compound	space group	functional	remark	E_mix (ref. LiSr4B3N6 and LiBa4B3N6, both Im-3m) [meV atom⁻¹]
LiBa2Sr2B3N6	Fmmm	hybrid DFT (HSE06)	doubtful: the cell and its end members may not have kept one structure	-0.621